At the r²SCAN+U level, Mg$_2$Ni$_3$O$_5$ (space group No. 71) shows a r2SCAN+U BTE phonon MFP at 50% thermal conductivity accumulation at 300 K of 270.3 nm and a four-phonon contribution to the total scattering of heat-carrying phonons at 300 K (r2SCAN+U) of 5.04 %.
According to r²SCAN+U, NiSb2O4 (space group P42/mbc) has a r2SCAN+U BTE phonon MFP at 50% thermal conductivity accumulation at 300 K of 21.8 nm and a Γ$_{4ph}$/Γ$_{total}$ of heat-carrying phonons at 300 K (r2SCAN+U, BTE) of 21.1 %.
At the r²SCAN+U level, Mg$_{30}$MnNbO$_{32}$ (space group No. 123) shows a r2SCAN+U BTE phonon MFP at 50% thermal conductivity accumulation at 300 K of 129.4 nm and a Γ$_{4ph}$/Γ$_{total}$ of heat-carrying phonons at 300 K (r2SCAN+U, BTE) of 3.2 %.
At the r²SCAN+U level, CaV$_2$O(PO$_4$)$_2$ (space group No. 62) shows a r2SCAN+U BTE phonon MFP at 50% thermal conductivity accumulation at 300 K of 5.9 nm and a Γ$_{4ph}$/Γ$_{total}$ of heat-carrying phonons at 300 K (r2SCAN+U, BTE) of 23.0 %.